Calculations on Na2TeI6 in No. 162 with DD-RSH-CAM yield a calculated E_gap of 3.29 eV.
Calculations on AgZn2GaSe4 in No. 121 (+2.4% [110] uniaxial strain, lateral dimensions fixed) with Hartree-Fock yield a calculated E_gap of 7.79 eV.
Calculations on Ga2AlP3 in No. 156 (same cell size and shape as Ga2AlAs3) with AK13 yield a calculated E_gap of 1.97 eV.
With HSE06, we obtain for Zn3PI3 in No. 6 (-3.6% [100] uniaxial strain) a calculated E_gap of 2.98 eV.
Calculations on MgTi2Zn in No. 99 with r²SCAN yield a calculated E_gap of 0.00 eV.
With HSE12, we obtain for SnSi5Ge4 in No. 44 a calculated E_gap of 1.08 eV.
With HSE03+SOC, we obtain for Ru2Ni in I4/mmm (on the lattice of Ru2Pt) a calculated E_gap of 0.00 eV.
Calculations on TiNBr in No. 166 with DD-RSH-CAM yield a calculated E_gap of 1.80 eV.